| Crystal | Symmetry | Case | Theory | Result |
|---|---|---|---|---|
| Cu2Ba3Li4S6 | I4/mmm, no. 139 | - | DFT-r2SCAN | volume 19.9 Å³/atom |
| NiMo | P4/mmm, no. 123 | - | DFT-r2SCAN | volume 12.9 Å³/atom |
| Tl3MoCl5 | C2 | - | DFT-r2SCAN | volume 30.3 Å³/atom |
| Mo2MnO4 | R-3m, no. 166 | gap: HSE06, wavelength: 589, thickness: 500 | r2SCAN+U with independent particles and HSE06's gap | spread of the onset of absorption between polarisations 0.16 eV; absorption coefficient at 589 nm 0.00 per μm; limiting solar efficiency of a film 500 nm thick 3.0 %; electronic permittivity by independent particles 5.03; Abbe number 15.6 |